β-Si3N4(0001) surface with 6.0 NH2 groups and 6.0 NH groups per nm², etch step (*N)2(*NH)Zr(NH2) + HF(g) + H2O(g) → (*N)2(*NH)ZrF + H2O(g) + NH3(g) (HF replacing NH2, with H2O as the proton's relay; Zr in place of the reacting Si atom; the site also has a dative bond to *NH), A_cell = 1.50 nm²
functional: rev-vdW-DF2//r²SCAN+rVV10
remark: not checked against measurements; a proton is already shared or passed in the adsorbed state
ΔE_ads of the co-adsorbed reactant pair (negative if favorable): -1.45 eV

a-SiO2 (1.4 free OH nm⁻²), etch step (*O)SiF3 + HF(g) + NH3(g) → *OH + NH3(g) + SiF4(g) (HF breaking the last Si-O back bond, with NH3 as the proton's relay; once the site has reacted with 2 HF), four-coordinate Si site, Si-F = 1.56/1.57/1.58 Å and Si-O = 1.59 Å in the initial state, 1.59 Å bond dissociates, 1.45 nm² periodic cell
functional: HSE06-D3(BJ)//r²SCAN+rVV10
remark: not checked against measurements; one patch of a glass that a learned potential made; one site of one small amorphous model; the surface is metastable, as it has a lower form
ΔE_ads of the co-adsorbed reactant pair (negative if favorable): -1.46 eV
E_rxn (non-interacting products minus non-interacting reactants): 0.11 eV

silicon (111) with a full monolayer of OH, one on each top-layer atom, etch step (*Si)3Si(OH) + H2O(g) + H2O(g) → (*Si)2Si(OH)2 + *SiH + H2O(g) (H2O breaking the Si-Si back bond, with a second H2O as the proton's relay), A_cell = 1.15 nm²
functional: HSE06-D3(BJ)//r²SCAN+rVV10 with a ωB97M-V cluster correction
remark: not checked against measurements
ΔE_ads of the co-adsorbed reactant pair (negative if favorable): -1.61 eV
E_rxn (non-interacting products minus non-interacting reactants): -0.32 eV
reaction energy ΔE_r (free reactants to adsorbed products, desorption excluded): -1.06 eV